DFT results

Q: What does PET-OMAD-S (machine-learned potential) give for Hf₃CN₂ (I4/mmm)?
A: The polycrystalline shear modulus in the Voigt-Reuss-Hill approximation is 167.4 GPa, the E_VRH is 411.0 GPa, the elastic stiffness coefficient c11 is 466.7 GPa, the elastic stiffness coefficient c12 is 193.0 GPa, the elastic stiffness coefficient c13 is 101.1 GPa and the elastic stiffness coefficient c33 is 540.9 GPa.

Task: estimate the MACE-MPA-0 (machine-learned potential) result for Rb2AgInBr6 (Fm-3m) (remark: doubtful: the cell is unstable against strain in DFT).
Answer: polycrystalline shear modulus in the Voigt-Reuss-Hill approximation 8.18 GPa, E_VRH 21.72 GPa, elastic stiffness coefficient c11 35.37 GPa, elastic stiffness coefficient c12 13.86 GPa, elastic stiffness coefficient c44 6.80 GPa and νH 0.328